First-principles data

| Compound | Space group | System | Theory | Remark | Result |
|---|---|---|---|---|---|
| atomic H adsorbate on the Mo(110) slab | - | H coverage 1.8 atoms/nm², lowest-energy site | r²SCAN+rVV10 on rescaled rev-vdW-DF2 geometries | the same calculation in rev-vdW-DF2 missed its lab check on pure metals | dissociative adsorption energy of gaseous H2 per H atom (negative for exothermic adsorption) -0.81 eV |
| monoclinic P21/c ZrO2 with 3.12% cation-site Be doping and 1.56% of O sites vacant for charge compensation | - | film constrained in plane to the (001) net of the polar phase, biaxially strained by +2%, own lowest-energy orientation, alloy modeled by one Zr31BeO63 SQS | HSE06 on r²SCAN+rVV10 geometries | not checked against measurements | theoretical band gap Eg (counting any defect levels) 5.16 eV |
| polar orthorhombic HfO2 | Pca21, orthorhombic | N_O-Va_O associate, lowest-energy structure taken separately for each charge | r2SCAN | its two charges lie on unlike sites or axes; not checked against measurements | charge-state transition level (-/0) referenced to the VBM 3.37 eV; pressure derivative of the (0/-1) level position above the valence-band maximum -1 meV/GPa; pressure coefficient of the energy separation from the (0/-1) level up to the CBM 12 meV/GPa |
| isolated neutral Mg–Zr atom pair | - | lowest electronic state found, unrestricted calculation | scalar-relativistic LDA | unlike r2SCAN's | twice the total spin projection (2S_z) at 1 Å 0.00; twice the total spin projection (2S_z) at 1.4 Å 0.00; twice the total spin projection (2S_z) at 1.5 Å 0.00; twice the total spin projection (2S_z) at 1.8 Å 0.00 |
| GaP | F-43m, cubic | Sb solute atom at an P lattice site, coherent TB on (111),, rotational twin, 0 charge state, energy at its bulk site set to zero | HSE06 on r²SCAN geometries (VASP) | not checked against measurements | E_seg (hexagonal stacking, 1.2 Å from the fault midplane toward the cation face) -0.026 eV; E_site (cubic stacking, 2.0 Å from the fault midplane toward the anion face) -0.010 eV |
| dimerized silicon (100)-(2×1) with one Si–H bond per dimer atom | - | reaction Si-H* + SiH3(NSi2H6) → Si-SiH3* + disilazane (ligand exchange on a hydrogen-ended surface), A_cell = 1.18 nm² | r²SCAN+rVV10 | - | zero-point energy correction to the activation barrier from the adsorbed state 0.05 eV; zero-point correction to ETS − E(separated reactants) 0.08 eV; zero-point energy correction to the adsorption energy before reaction 0.03 eV; ΔZPE (separated reactants → separated products) 0.03 eV |
| V_O with 2 added F near the a-HfO2/a-InGaZnO4 interface | - | distance from interface 1 into the amorphous HfO2: 0.0 Å | HSE06 | one site in one model; includes a wider rearrangement of the stack; a lower structure may be missing; not checked against measurements | binding energy relative to 2 separated F interstitials 5.5 Å deep in amorphous HfO2 (positive for binding), with the Fermi level at the a-InGaZnO4 VBM -3.30 eV; E_bind (>0 if bound) with respect to 2 separate F_i at 5.5 Å inside a-HfO2, EF at the a-InGaZnO4 mid-gap -0.68 eV; binding energy (positive if bound) relative to 2 separate atoms of interstitial F 5.5 Å into the amorphous HfO2, Fermi level at the CBM of amorphous InGaZnO4 0.62 eV |
| a-Si3N4 with 4.3 NH2/nm² and 4.3 NH/nm² | - | methoxytrimethylsilane adsorbed, 1.16 nm² slab cell, gas phase at 10 Pa | transition-state theory on optB88-vdW//r²SCAN+rVV10 | not checked against measurements; one patch of a glass that a learned potential made; the slab has a lower form | log10 of the equilibrium fractional coverage by the intact molecule at 250 °C, ignoring reactions -6.1 |
| gaseous Cp⁻ | - | singlet, anion of: cyclopentadienyl radical | ωB97X-D3(BJ) | - | zero-point energy 2.140 eV |
| an isolated pair of neutral Y and Au atoms | - | lowest electronic state found, the interaction energy over the bare nuclei's repulsion | scalar-relativistic r²SCAN | not checked against measurements | screening function at r = 0.8 Å 0.0121; screening function at r = 0.9 Å 0.00825; screening function at r = 1 Å 0.00564; screening function at r = 1.1 Å 0.00388; screening function at r = 1.2 Å 0.00268; screening function at r = 1.3 Å 0.00185 |
| zb-AlN:O (6.25% of anion sites) with compensating cation vacancies (2.08% of cation sites) | - | variable-cell relaxation to zero stress, Al47N45O3 supercell | PBEsol | not checked against measurements | energy relative to the wurtzite phase 47.7 meV per formula unit |
| AlN | P63mc, hexagonal | screw-type threading dislocation, Burgers vector [0001], line along [0001], core structure: double 6 ring, with bonds between like atoms, dipole array with cores 19 Å apart | dielectric-dependent r²SCAN hybrid on r²SCAN geometries | not checked against measurements | dislocation line energy (core + elastic) 4.839 eV/Å |